First-principles data

We ran DFT-r2SCAN on vacancy-assisted Co migration in cubic TiC [Fm-3m, no. 225] (C-substitutional, in a pair with V_C, rich limits at Δμi = 0 or zero vacancy formation energy, whichever is reached first, without other compounds) (remark: this method missed its lab check; a lower path may be missing; diffusion in real samples may be far faster) and found that its activation energy of diffusion with equilibrium vacancies, Ti-rich is 2.21 eV and its activation energy of diffusion with equilibrium vacancies, C-rich is 3.00 eV.
We ran r²SCAN+rVV10 on the removal of one surface atom as H2O(g) on pristine bixbyite-type In2O3(111) after adsorption of 6.8 H/nm² (A = 1.78 nm² per surface cell) (remark: not checked against measurements; a rebuilt layer, which a real surface needn't reach; an upper bound; electrons probably enter the slab's conduction band, so it's sensitive to the cell and method) and found that its energy cost of removal at the easiest site found, with any ligands abstracted from the surface is 1.37 eV.
When the reaction HfCl3* → HfCl2* + Cl* (further dissociation; following HfCl4 → HfCl3* + Cl*; the grafted Hf is bonded to one N of the surface) on bare TiN(100) surface (lateral cell area of 1.16 nm²) is calculated with r²SCAN+rVV10 (remark: its electronic state is in doubt), the zero-point correction to the activation barrier is -0.01 eV and the ZPE contribution to the reaction energy ΔE is -0.01 eV.
When a Ga atom (bonded to 4 O; 2.82 Å from the defect) at an O vacancy holding one H (charge -1; as H on metal; the missing O was bonded to 1 In, 1 Ga and 2 Zn; nearest metals Ga at 1.7 Å, Zn at 2.0 Å, Zn at 2.4 Å, In at 3.1 Å and Ga at 3.2 Å) in a-InGaZnO4 is calculated with LAK on r²SCAN geometries (remark: such values missed their lab check; a learned potential made the glass; it may ionize in a larger cell; metals trap two of the electrons, and in HSE06 such forms are almost never as stable as charge +1), the ⁷¹Ga quadrupole coupling constant (C_Q) is -16.8 MHz.
We ran B3LYP-D4/C-PCM on Si(OH)F2-NHSiH3 in water (before reaction begins at the bond denoted by the dash) and found that its silicon–nitrogen separation along the bond to the leaving group is 1.676 angstrom.
When TiBr4 on a (2×2)-O overlayer at hcp hollows on Ru(0001), θ_O = 1/4 ML (undissociated, 0.99 molecules/nm²) is calculated with rev-vdW-DF2 (remark: not checked against measurements; partly dissociated, with a bond stretched by over 18%; at best metastable, as a reacted form is lower in r2SCAN+rVV10; a bond of the surface opens), the adsorption energy E_ads (negative = exothermic) is -3.02 eV.
When Si-terminated TaSi2(10-12) with one Ta atom 4.2 Å below the surface replaced by I is calculated with RPBE on rescaled rev-vdW-DF2 geometries (remark: the same calculation in rev-vdW-DF2 missed its lab check on pure metals; metastable, as a structure with a displaced host atom lies lower), the I_Ta defect formation energy with chemical potentials fixed by gas-phase HI minus ½ H2 for I and the elemental solid for Ta is 7.07 eV.
When an F atom (bonded to C; one of 7 alike) of intact adsorbed octafluorocyclobutane on bare alpha-Al2O3 (0001) (adsorbed at an areal density of 0.73/nm²) is calculated with PBEsol ΔSCF on r²SCAN+rVV10 geometries (remark: its lab check passed, but had no case like this; less sure, as electrons probably drifted into a level that the hole pulls down), the F 1s binding energy (referenced to the vacuum level of the adsorbate-free surface, calibrated to one measured line) is 694.56 eV.
We ran rev-vdW-DF2 on the band of the Hf-Cl stretch of Cl bonded to Ge and Hf (one mode per cell) at the reacting site after the step HfCl4 → HfCl3* + Cl* on bare Ge(100), with buckled dimers (p(2×2)) (1.3 nm² cell) (remark: the product may have lower forms) and found that its average length of the stretching bonds is 2.442 angstrom.
We ran transition-state theory on r²SCAN+rVV10 on the reaction [C5H7O2]* + Hf(OtBu)4 → OtBu* + [C5H7O2]Hf(OtBu)3 (Hf(OtBu)4 = tetrakis(tert-butoxo)hafnium) at a full inhibitor layer of acetylacetone (enol) (bound by Hacac + NH2* → C5H7O2* + NH3; 3.4 per nm²), less one molecule per cell, on a-Si3N4 surface bearing 4.3 NH2 groups and 4.3 NH groups per nm² (supercell area 1.16 nm², p_gas = 10 Pa) (remark: not checked against measurements; crowded by its periodic images; from a constrained structure, not a true saddle; its edge-sharing tetrahedra may be unusually reactive; one patch of a glass that a learned potential made; the slab has a lower form; with estimated vibrations) and found that its log10 of the prefactor of the reaction from the adsorbed state in s⁻¹ at 250 °C is 13.1 and its log10 of the surface reaction rate constant relative to the adsorbed state, k in s⁻¹, T = 250 °C is -35.3.
We ran rev-vdW-DF2//r²SCAN+rVV10 on the removal of one surface atom as SiI2(g) on Si(111), with one H on each top Si atom, after replacing 7.8 H per nm² by I (1.15 nm² cell) (remark: not checked against measurements; an upper bound) and found that its energy cost of removal at the easiest site found, with any ligands abstracted from the surface is 4.27 eV.
We ran DLPNO-CCSD(T)/CBS//B3LYP-D4 plus ωB97M-V/SMD solvation on the aqueous SiH2(SiH3)-H + OH⁻ reaction (Si-H cleavage, Si cluster model) (1 M etchant, 3 more waters treated explicitly, associative channel) (remark: this method missed its lab check; the change with temperature is unreliable) and found that its decadic logarithm of the Eyring–Polanyi rate per bond in s⁻¹ at 80 °C with etchant at 1 mol dm⁻³ is 0.5.
When dissociation of adsorbed cyclo[C(CHC)CHCHCHCH] into cyclo[C(CHC)CCHCHCH]* and H* on Ir(111) is calculated with rev-vdW-DF2 (remark: this method missed its lab check), the intrinsic activation energy of the surface step, from the adsorbed reactant is 1.11 eV.
When the ligand transfer F* + SiHCl(CH3)2 → Cl* + SiHF(CH3)2, which hands Cl to a top Zr atom (originally bonded to 6 F) on beta-ZrF4 (-111) (A = 1.80 nm² per surface cell) is calculated with transition-state theory on r²SCAN+rVV10 (remark: this method missed its lab check on barriers; the barrier may be largely the molecule's release from another site), the log10 of the rate of passing over the activation barrier in s⁻¹ per available site, gas reactant at 1 Torr, 150 °C is -4.2, the log10 of the rate of passing over the activation barrier in s⁻¹ per available site, gas reactant at 1 Torr, 250 °C is -3.3, the log10 of the rate of passing over the activation barrier in s⁻¹ per available site, gas reactant at 1 Torr, 350 °C is -2.7, the log10(k/s⁻¹) from the adsorbed state at 150 °C is 0.8, the log10(k/s⁻¹) from the adsorbed state at 250 °C is 3.0 and the log10(k/s⁻¹) from the adsorbed state at 350 °C is 4.4.
When an In atom (bonded to 5 O; 3.06 Å from the defect) at interstitial H (charge -1; as H on metal; nearest metals In at 1.8 Å, Ga at 1.8 Å, Zn at 2.8 Å, Ga at 3.0 Å and In at 3.1 Å) in a-InGaZnO (In:Ga:Zn = 2:3:1) is calculated with LAK on r²SCAN geometries (remark: such values missed their lab check, which had only other elements; a learned potential made the glass; usually not the lowest form at this charge; the sign means little, as η is near 1), the indium-115 quadrupolar coupling C_Q is 135 MHz.
When Ge(Zr)–O(i) in monoclinic ZrO2 [P21/c, no. 14] (energetically preferred configuration in each charge state) is calculated with DFT-r2SCAN (remark: not checked against measurements), the (+/0) donor level above the valence band is 0.60 eV, the shift per unit pressure of the (+1/0) defect level measured from the valence band edge, ET − EV is 55 meV/GPa and the pressure coefficient of EC − ε(+1/0) is -54 meV/GPa.
We ran r²SCAN+rVV10 with PBEsol's Born charges and ε∞ on Be-doped rock-salt MgO (8 Be replacing Mg in 16 formula units) (most favorable arrangement found, cell and ions relaxed, space group P1, pseudo-cubic axes with a ≤ b ≤ c, monodomain fixed-strain response at 0 K) (remark: not checked against measurements; the rock-salt cell is probably only metastable; the rock-salt cell is far from its ideal form; r2SCAN+rVV10 misses the rise in permittivity seen in real (Be,Mg)O films) and found that its a-axis large-signal dielectric constant κ for a ±1 MV/cm field swing is 11.6, its change in a-axis polarization from 0 to 1 MV/cm for the field polarity with the smaller response is 0.90 μC/cm2, its energy storage density at 1 MV/cm along the a axis, in the stiffer sense is 0.44 J/cm³, its P(1 MV/cm) − P(0) along a in the softer sense is 0.98 μC/cm2 and its stored energy density ∫E dP from 0 to 1 MV/cm along a, in the softer sense is 0.51 J/cm³.
We ran r²SCAN+rVV10 on the reaction O-Zr(C5H5)(NMe2)2* + H → O-Zr(C5H5)(NMe2)(NMeCH2)* + H2 (hydrogen abstraction by a radical; following O-H* + ZrCp(NMe2)3 → O-Zr(C5H5)(NMe2)2* + HNMe2; the grafted Zr is bonded to one O of the surface) on α-cristobalite SiO2(101) with a single-silanol density of 4.9 nm⁻² (lateral cell size 1.63 nm²) and found that its top of the slab's occupied states referenced to vacuum after the step once any gaseous product has left is -3.57 eV, its position of the reacted slab's lowest empty electronic state relative to E_vac after release of any product gas is -2.02 eV and its Δμz per cell (z outward, surface after the step minus surface before, any gaseous product removed) is -0.06 e Å.
We ran DFT-r2SCAN on Re on Mo's site at the top of the slip by 1/2[1-11] on (110) in Mo [Im-3m] (remark: not checked against measurements) and found that its segregation energy at the site closest to the fault plane (negative = bound) is -0.105 eV and its Δγ per 1% of sites (dilute random solution estimate) is -8.2 mJ/m².
We ran DFT-r2SCAN on an O atom (bonded to 1 In and 3 Zn; 3.27 Å from the defect) at an O vacancy holding one H (charge -1; as H on metal; the missing O was bonded to 2 Ga and 2 Zn; nearest metals Ga at 1.3 Å, Zn at 1.8 Å, Zn at 2.0 Å, Zn at 3.1 Å and Ga at 3.6 Å) in amorphous In-Ga-Zn oxide (In:Ga:Zn = 1:3:6) (remark: not checked against measurements; a learned potential made the glass; metals trap two of the electrons, and in HSE06 such forms are almost never as stable as charge +1; includes a lasting rearrangement of the glass; without the cell's charged background, about 0.2 eV higher per unit of positive charge; with the core hole its sign may differ) and found that its initial-state ΔBE(O 1s) vs. the O mean in the defect-free film is 0.55 eV and its ΔEB(O 1s, initial state) with respect to the same site in the defect-free cell is -0.17 eV.
When Ni_Si at the NiSi2(111)/3C-SiC(111) coincidence interface with Si termination on both sides (interface supercell with 9:13 surface cells, twist 13.9°, SiC strain components 2.9% and 2.9%, 1 antisite atom per 1.13 nm²) is calculated with DFT-r2SCAN (remark: this method missed its lab check; an idealized interface, with no sites tried inside the SiC; the conductor would break within itself first), the Rice–Wang change in the work of separation per antisite atom on the NiSi2 fracture surface (negative if embrittling) is -0.20 eV and the change in the ideal work of separation per unit area, antisite on the NiSi2 fracture surface is -0.03 J m-2.
When the first intermediate in the aqueous cleavage of the Si-N bond of Si(NHSiH3)2F-NHSiH3 (a cluster model of silicon nitride) by HF2⁻ (3 further explicit waters, etchant at 1 mol/L, associative path; at this point: adduct) is calculated with B3LYP-D4/C-PCM, the silicon–nitrogen separation along the bond to the leaving group is 1.748 angstrom.
We ran ωB97M-V/SMD//B3LYP-D4 on the oxidative attack of peracetic acid on the Ge–Si bond of GeH(SiH3)(OH)–SiH3 (a cluster mimicking SiGe) in aqueous medium (microsolvated by 3 additional H2O, c(etchant) = 1 mol/L, oxidation in multiple steps) (remark: this method missed its lab check; the change with temperature is unreliable; ωB97M-V's barriers for Ge and SiGe are far above those from measured etch rates) and found that its free energy of activation ΔG_act (80 °C, max. rise from reactants or any prior minimum) is 87.6 kJ/mol and its decadic logarithm of the Eyring–Polanyi rate per bond in s⁻¹ at 80 °C with etchant at 1 mol dm⁻³ is -0.1.
We ran DD-PBE0 on substitutional N on the O site in amorphous In-Zn-O (In:Zn = 1:5) (fourfold oxygen site, bonds before substitution 2.02, 2.04 and 2.05 Å to Zn and 2.30 Å to In, εF at the CBM, ½N2 and ½O2 as references) (remark: a learned potential made the glass; not checked against measurements, and a related check on crystals missed; a single hole may be bound too weakly; one site in one model) and found that its ΔEf (charge 0) is 4.64 eV.
When electron-impact dissociative attachment of CHI3 gas forming CHI2 and I⁻ is calculated with ωB97M-V//ωB97X-D3(BJ) (remark: not checked against measurements), the thermochemical reaction threshold ΔE(0 K) is -1.08 eV.
When the aqueous cleavage of the Si-N bond of Si(OPO(OH)2)(OH)2-NHSiH3 (a cluster model of nitride in phosphoric acid) by acid hydrolysis with H3O⁺ (3 further explicit waters, etchant at 1 mol/L, associative path) is calculated with LC-ωPBE-D3(BJ)/SMD//B3LYP-D4 (remark: this method missed its lab check; the change with temperature is unreliable; ωB97M-V's Si-N barriers are far below those from measured etch rates), the decadic logarithm of the Eyring–Polanyi rate per bond in s⁻¹ at 80 °C with etchant at 1 mol dm⁻³ is 7.6 and the decadic logarithm of the Eyring–Polanyi rate per bond in s⁻¹ at 160 °C with etchant at 1 mol dm⁻³ is 6.5.
When the reaction Si-H + H2S → Si-SH + H2 of one molecule with one Si-H bond in hydrogenated amorphous silicon nitride (SiN:H) with 20% H (modelled as Si44N62H26) (at one 1.48 Å bond picked as typical, with the attacked Si bonded to 1 H and 3 N, and the leaving H to 1 Si) is calculated with rev-vdW-DF2 on r²SCAN+rVV10 geometries (remark: barely checked against measurements; the glass is a bond-switching model; probably about 0.2 eV too low, to judge by coupled cluster on molecules), the transition-state energy relative to the gas-phase molecule and pristine glass is 1.90 eV and the reaction barrier measured from the molecule's most stable state beside the bond is 1.31 eV.
We ran DFT-r2SCAN on an O atom (bonded to 3 In and 1 Zn; 3.35 Å from the defect) at an O vacancy holding one H (charge +1; as H on metal; the missing O was bonded to 3 In and 1 Zn; nearest metals In at 2.1 Å, In at 2.2 Å, Zn at 2.4 Å, In at 2.8 Å and In at 3.4 Å) in a-InGaZnO (In:Ga:Zn = 10:1:1) (remark: not checked against measurements; a learned potential made the glass; without the cell's charged background, about 0.2 eV higher per unit of positive charge; with the core hole its sign may differ) and found that its initial-state ΔBE(O 1s) vs. the O mean in the defect-free film is -0.04 eV and its ΔEB(O 1s, initial state) with respect to the same site in the defect-free cell is -0.21 eV.
We ran scalar-relativistic r²SCAN on an isolated pair of neutral C and Na atoms (lowest electronic state found) and found that its E_HOMO at R = 0.3 Å is -5.50 eV, its E_HOMO at R = 0.35 Å is -5.23 eV, its E_HOMO at R = 0.4 Å is -5.11 eV, its E_HOMO at R = 0.45 Å is -5.06 eV, its E_HOMO at R = 0.5 Å is -4.85 eV and its E_HOMO at R = 0.6 Å is -4.14 eV.
We ran DFT-HSE06 on substitutional F on the O site in amorphous In-Ga-O (In:Ga = 3:1) (O site with Ga–O = 1.91 Å and In–O = 2.20, 2.21, 2.33 Å before defect formation, EF = E_CBM, chemical potentials from ½F2 and ½O2) (remark: a learned potential made the glass; not checked against measurements; one site in one model) and found that its ΔEf (charge +1) is -0.87 eV and its ΔEf (charge -1) is 0.72 eV.
We ran B3LYP-D4/C-PCM on the first TS in the aqueous-phase, H2SO4-promoted hydrolysis of the Si-N bond of silicon nitride modeled as the cluster Si(NH2)2F-NHSiH3 (3 further explicit waters, etchant at 1 mol/L, its parts already together, associative path; at this point: Si-O forms) and found that its silicon–nitrogen separation along the bond to the leaving group is 1.687 angstrom, its imaginary frequency magnitude is 35 cm-1, its length of the forming Si–O bond is 2.752 angstrom and its angle θ between the incipient bond and the bond to the leaving group (LG) is 79 deg.
We ran LAK on r²SCAN geometries on an H atom (of a hydroxyl; nearest O at 0.980 and 2.03 Å; its O has Ga at 1.93 Å (which has 4 O), Zn at 2.05 Å (4 O), In at 2.24 Å (6 O)) at interstitial H (charge +1; as a hydroxyl; nearest metals Ga at 2.4 Å, Zn at 2.6 Å, In at 2.7 Å, Ga at 2.8 Å and In at 2.9 Å) in a-InGaZnO (In:Ga:Zn = 2:2:1) (remark: such values missed their lab check, which had only other elements; a learned potential made the glass) and found that its C_Q (e²qQ/h) of ²H is 0.250 MHz and its EFG asymmetry parameter η is 0.02.